First-principles data

According to PBEsol on HSE06 geometries, a vacancy of O next to a vacancy of O in monoclinic HfO2 [P21/c] (charge -3, spin 1/2, on the O site with 4 Hf at a mean 2.20 Å and the O site with 4 Hf at a mean 2.20 Å, about Ci symmetry, nucleus: Hf with 5 O at 2.09 to 2.38 Å, 3.17 Å from the atom with the most spin, mean of 2 alike) (remark: hardly checked against measurements for such a metal; the orbital term is left out, and may be large; the isotropic part lacks core polarization) has an isotropic ¹⁷⁷Hf hyperfine coupling a of 48.1 MHz and an axial ¹⁷⁷Hf hyperfine coupling b (A∥ = a + 2b) of -3.69 MHz.